## ZnHg2Mg2S5 (space group R3m), -0.75% biaxial strain in the (11-20) plane
HSE06 results
remark: without LO-TO splitting
highest zone-center phonon frequency: 398 cm-1

## AgNiNb (space group P6_3/mmc)
MACE-MPA-0 (machine-learned potential) results
remark: without LO-TO splitting
highest zone-center phonon frequency: 221 cm-1

## SnTe2 (space group P-3m1)
rVV10 results
formation energy: -0.12 eV/atom

## Hf2ZrGa3 (space group Cmmm), +0.75% biaxial strain in the (001) plane
MACE-MPA-0 (machine-learned potential) results
lowest optical phonon at the zone centre (negative if imaginary): 82.18 cm⁻¹

## SnCaN2O8 (space group C2/m)
r2SCAN results
mean electron effective mass: 0.65 m_e

## PdPtRu2 (space group P4/mmm), on the lattice of Fe2PtPd
PBEsol+DMFT results
theoretical band gap: 0.00 eV

## Fe5W3 (space group P4/mmm)
r2SCAN results
density: 13.17 g/cm³
mean distance to the nearest neighbour: 2.548 Å
lattice constant a: 2.992 Å
lattice constant c: 11.70 Å
mean distance from the Fe site to its first shell of neighbours: 2.712 Å

## NiYSiN (space group P4/nmm)
LDA results
volume: 13.0 Å³/atom